Calculated properties

[RPBE on r2SCAN geometries] NiAl (Pm-3m), Fe migration by the vacancy mechanism, on Ni's site, paired with a vacancy of Ni, rich limits set by the pure elements or spontaneous vacancies, ignoring other compounds (remark: the same calculation in r2SCAN missed its lab check; an upper bound; diffusion in real samples may be far faster): activation energy of diffusion with equilibrium vacancies, Ni-rich = 3.56 eV, activation energy of diffusion with equilibrium vacancies, Al-rich = 2.52 eV
[PBEsol on r2SCAN geometries] TiAl3 (#139), vacancy-mediated Na diffusion, Al sublattice, paired with V_Al, rich limits at the elemental references or the onset of spontaneous vacancy formation, other compounds not considered (remark: the same calculation in r2SCAN missed its lab check; an upper bound; diffusion in real samples may be far faster): activation energy of diffusion with equilibrium vacancies, Ti-rich = 2.91 eV, activation energy of diffusion with equilibrium vacancies, Al-rich = 3.45 eV
[r2SCAN] WSi2 (I4/mmm), Li migration by the vacancy mechanism, on Si's site, paired with a vacancy of Si, rich limits set by the pure elements or spontaneous vacancies, ignoring other compounds (remark: this method missed its lab check; may not be converged with the cell's size; diffusion in real samples may be far faster): activation energy of diffusion with equilibrium vacancies, W-rich = 2.57 eV, activation energy of diffusion with equilibrium vacancies, Si-rich = 3.03 eV